[DFT (PBEsol)] Zr2CrZn (P4/mmm): elastic Debye temperature = 277.2 K
[DFT-LDA] NiCu2Al (I-4m2): elastic Debye temperature = 435.8 K
[DFT (PBEsol)] Ca2YAg (P4mm): elastic Debye temperature = 233.0 K
[Stillinger-Weber (force field)] Hg4SeS3 (Cm): elastic Debye temperature = 192.3 K
[r2SCAN meta-GGA] Rb2TiBrCl5 (I4mm): elastic Debye temperature = 174.8 K
[PET-OMat-S (machine-learned potential)] In5GeSeS3 (Cm): elastic Debye temperature = 223.0 K
[DFT (PBEsol)] Hf2Ti4In3 (C2/m): elastic Debye temperature = 313.1 K
[r2SCAN meta-GGA] Ti4Si5Ge3 (Cm): elastic Debye temperature = 595.0 K
[PET-OMat-S (machine-learned potential)] Pd2Cd3In3 (Amm2): elastic Debye temperature = 162.5 K
[HSE06 hybrid DFT] Zr4GaCo (I422): elastic Debye temperature = 266.2 K
[DFT (PBEsol)] AgPdZnSi2 (C2): elastic Debye temperature = 308.4 K
[DFT (PBEsol)] TaRh2Al (I4/mmm): elastic Debye temperature = 360.3 K
[DFT (PBEsol)] Y2Fe2In (P2/m): elastic Debye temperature = 295.0 K
[DFT (PBEsol)] VMnGa (I4mm): elastic Debye temperature = 495.3 K
[DFT (PBEsol)] CaRuGa2 (R-3m): elastic Debye temperature = 291.6 K
[DFT (PBEsol)] WMo10 (C2/m): elastic Debye temperature = 448.3 K
[DFT (PBEsol)] Mg5Sn2 (Ibam): elastic Debye temperature = 212.7 K
[DFT (PBEsol)] CaZnO2 (Pnma): elastic Debye temperature = 518.4 K
[DFT (PBEsol)] Sc5ZrP6 (C2/m): elastic Debye temperature = 546.8 K
[GFN1-xTB (tight binding)] BeAg2Cl4 (I-42m): elastic Debye temperature = 130.8 K
[r2SCAN meta-GGA] Ta4Re3Ir (Pmmm): elastic Debye temperature = 349.2 K
[DFT (PBEsol)] Ca2MgPAs (Cmc21): elastic Debye temperature = 378.6 K
[PET-OMat-S (machine-learned potential)] Zr2Ru3NiGe3 (Amm2): elastic Debye temperature = 350.1 K
[PET-MAD-S 1.6 (machine-learned potential)] Mg5STe4 (Imm2): elastic Debye temperature = 212.4 K
[PET-OMat-S (machine-learned potential)] Sc2Pd4Zn3 (C2/m): elastic Debye temperature = 283.5 K
[DFT (PBEsol)] La2Co2Ge2N (C2/m): elastic Debye temperature = 327.7 K
[DFT (PBEsol)] Au2ZnAl2 (Pmmn): elastic Debye temperature = 242.7 K
[PET-OMat-S (machine-learned potential)] HfV3Bi2 (Cmcm): elastic Debye temperature = 233.7 K
[r2SCAN meta-GGA] In3PAs2 (Pm): elastic Debye temperature = 264.8 K
[PET-OMAD-S+D3(BJ) (machine-learned potential)] Cs2CaZn2Se4 (C2/m): elastic Debye temperature = 207.1 K
[DFT (PBEsol)] LaYbSe3 (Cmcm): elastic Debye temperature = 241.3 K
[DFT (PBEsol)] AlNbO4 (P2/c): elastic Debye temperature = 652.6 K